| crystal | space group | case | method | result |
|---|---|---|---|---|
| Pb4Al6O12Te | I-43m | - | rMS-RPBEl | mean electron mass 0.79 electron masses |
| Pd$_6$MnTa | P4/mmm | - | PET-OMat-S (machine-learned potential) | shear modulus (Hill average) 81.70 GPa; Young's modulus (Hill average) 211.6 GPa; elastic constant C11 290.6 GPa; elastic constant C12 86.71 GPa; elastic constant C13 135.2 GPa; elastic constant C33 253.4 GPa |
| Hf2IrAl5 | C2/m | - | r2SCAN | volume 16.8 Å³ per atom |
| CaCuAsF | P4/nmm | -0.5% uniaxial strain along [100] | r2SCAN+D3(BJ) | density of states within about 0.2 eV of the Fermi level 0.352 states/eV per atom; energy relative to the unstrained cell -0.023 meV/atom; uniaxial stress, positive in tension -0.369 GPa |